First-principles data

At the r2SCAN meta-GGA level, K$_2$TcF$_6$ in P$\bar{3}$m1 shows a Bader partial charge averaged over K sites of 0.92 e, a Bader partial charge averaged over Tc sites of 2.39 e and a Bader partial charge averaged over F sites of -0.70 e.